amorphous SiO2 with 1.4 free OH groups per square nanometre, ligand transfer O* + SiF4 → O-SiF3* + F*, which hands F to a top Si atom (originally bonded to 4 O), cell area 1.45 nm² by transition-state theory on rev-vdW-DF2//r2SCAN+rVV10 (remark: not checked against measurements; one patch of a glass that a learned potential made; the site is in a strained three-membered ring; the surface is metastable, as it has a lower form) → log10 of the gas-surface reaction rate per open site in s⁻¹ at 1 Torr and 150 °C, gas phase as the initial state -7.2, log10 of the gas-surface reaction rate per open site in s⁻¹ at 1 Torr and 250 °C, gas phase as the initial state -5.6, log10 of the gas-surface reaction rate per open site in s⁻¹ at 1 Torr and 350 °C, gas phase as the initial state -4.5, log10 k (k in s⁻¹) at 150 °C, starting from the adsorbed state 0.3, log10 k (k in s⁻¹) at 250 °C, starting from the adsorbed state 2.4, log10 k (k in s⁻¹) at 350 °C, starting from the adsorbed state 3.9
amorphous In-Ga-Zn-O (In:Ga:Zn = 1:4:1), Ga atom (neighbours O at 1.83, 1.84, 1.85 and 1.89 Å; nearest metal Zn at 3.24 Å), quenched, defect-free, sample ID 3 by r2SCAN ΔSCF (remark: not checked against measurements; a learned potential made the glass) → ΔE_B(Ga 2p) with respect to the pristine-film Ga average -0.03 eV
β-trisilicon tetranitride in P63/m, V(N)-Ti(Si) associate, charge-state-specific ground-state geometry by DD-r2SCAN (remark: not checked against measurements) → algebraically smallest eigenvalue of P_ij, the elastic dipole tensor, in the +1 charge state with E_F at the valence-band edge (positive if the crystal expands) -4.7 eV, intermediate principal value of the elastic dipole tensor (positive = expansive) for charge state +1, Fermi level at the VBM 3.1 eV, maximum eigenvalue of the elastic dipole tensor P_ij for q = +1 and E_F = E_VBM (positive = expansive) 5.5 eV
splitting of SiH2(CH3)2* into co-products SiH2CH3* and CH3* on the (110) face of tungsten by r2SCAN+rVV10//rev-vdW-DF2 (remark: the same calculation in rev-vdW-DF2 missed its lab check; it probably has a faster way to split) → intrinsic activation energy of the surface step, from the adsorbed reactant 0.44 eV, TS energy vs. gas-phase reactant -2.30 eV
amorphous InGaO_x (In/Ga = 1/2), O atom (bonded to 2 In and 1 Ga; 3.75 Å from the defect) at an O vacancy holding one H (charge +1; as H on metal; the missing O was bonded to 2 Ga; nearest metals Ga at 1.8 Å, Ga at 2.0 Å, Ga at 2.7 Å, In at 3.3 Å and In at 3.6 Å) by r²SCAN (remark: such values missed their lab check; a learned potential made the glass) → nuclear quadrupole coupling constant C_Q of ¹⁷O 5.38 MHz, electric-field-gradient (EFG) asymmetry η 0.08
missing O atom with N added, near the boundary of amorphous SiO2 on amorphous InGaZnO4, a-SiO2 side of interface 1, d = 0.3 Å by HSE06 (remark: one site in one model; a metastable level; the defect moves or rebonds away from this site; includes a wider rearrangement of the stack; this method missed its lab check) → thermodynamic transition level ε(+3/+2) relative to the valence band maximum of amorphous InGaZnO4 2.01 eV
borosilicate glass with four B to 15 Si (modelled as Si30B8O72), one He atom, at one cell's lowest site, centred 3.18 Å from the nearest atom of the undisturbed glass, closest contact He to O 3.19 Å, at rest by r2SCAN+rVV10 (remark: the glass is a bond-switching model) → QTAIM charge of He -0.01 e, displacement of the most displaced atom of the amorphous host 0.01 Å, strain energy of the glass network 0.00 eV
Nb5 cluster adsorbed on clean alpha-Al2O3(0001), most stable structure located, not reacted with the substrate by PBEsol (remark: the same calculation in r2SCAN+rVV10 missed its lab check; the flat form isn't level) → binding energy per atom relative to isolated adatoms (positive = bound) 2.17 eV, E_detach (one atom to an isolated adatom) 3.01 eV, energy per atom relative to the bulk metal 2.04 eV, energy required to break up into separate 3- and 2-atom clusters on the surface 3.65 eV
diffusion of the Mo vacancy along the (112)[1-10] symmetric tilt grain boundary in C11b MoSi2 by RPBE (remark: not checked against measurements) → E_seg relative to the same defect in bulk MoSi2 (negative = bound) -0.87 eV
reaction 2 MoOCl4(g) + 3 N2H4(g) → Mo2N(s) + 5/2 N2(g) + 8 HCl(g) + 2 H2O(g) by RPBE//rev-vdW-DF2 (remark: this method missed its lab check, putting depositions too far uphill) → reaction energy (electronic) -0.29 eV, reaction free energy at 200 °C with each gas at 1 bar -6.22 eV, reaction free energy at 300 °C with each gas at 1 bar -7.23 eV, reaction free energy at 400 °C with each gas at 1 bar -8.25 eV
one Au adatom at the triangular-microfaceted B step of the Al(111) surface by PBEsol (remark: the same calculation in r2SCAN+rVV10 missed its lab check on metal adatoms) → ΔE_ads at the bottom of the step, from the free atom (negative for exothermic adsorption) -4.568 eV
adsorbate-free MgO(100), ligand transfer O* + GeF4 → O-GeF3* + F*, which hands F to a top Mg atom (originally bonded to 5 O), cell area 1.41 nm² by ωB97M-V//r2SCAN+rVV10 (remark: not checked against measurements) → energy of adsorption before the reaction step (negative if bound) -2.34 eV, reaction energy ΔE_r from the isolated reactants to the product -0.14 eV
amorphous GaZnO_x (Ga/Zn = 5/1), O atom (bonded to 3 Ga; 2.97 Å from the defect) at an O vacancy (charge +2; the missing O was bonded to 3 Ga; nearest metals Ga at 2.3 Å, Ga at 2.3 Å, Ga at 2.9 Å, Ga at 3.0 Å and Zn at 3.3 Å) by r²SCAN (remark: such values missed their lab check; a learned potential made the glass; includes a lasting rearrangement of the glass; the sign means little, as η is near 1) → nuclear quadrupole coupling constant C_Q of ¹⁷O -4.51 MHz, electric-field-gradient (EFG) asymmetry η 0.99
amorphous In-Zn oxide (In:Zn = 1:2), Zn atom (bonded to 4 O at 1.98 to 2.04 Å) (the higher in coupling of 2 such), defect-free, quenched sample 7 by HSE06 on r2SCAN geometries (remark: such values missed their lab check; a learned potential made the glass) → C_Q(⁶⁷Zn) -9.7 MHz
V_O near an interface of the La-doped HfO2/SiO2/Si(001) stack, 0.3 Å into the amorphous SiO2 from interface 3, the second interface of SiO2 with HfO2, total charge 0, reaction: the O vacancy + H2 → 2 H on its cations by r2SCAN+rVV10 (remark: one path at one site in one model; not checked against measurements) → activation energy of the forward reaction 0.13 eV, reverse barrier 1.23 eV, reaction energy ΔE_r (E_FS − E_IS) -1.10 eV
polar orthorhombic (Pca21) HfO2 with La on 6.25% of the cation sites and compensating vacancies on 1.56% of the O sites, (111) film at +1% biaxial strain, one quasi-random Hf30La2O63 cell, uniform polarization reversal through the tetragonal structure by r²SCAN (remark: not checked against measurements) → polarization reversal barrier 77.1 meV per formula unit, energy of the polarization-reversed state with respect to the starting state, for a fixed dopant arrangement 41.9 meV per formula unit, half of the polarisation reversal 2P_s along the c-axis 43.6 μC cm⁻²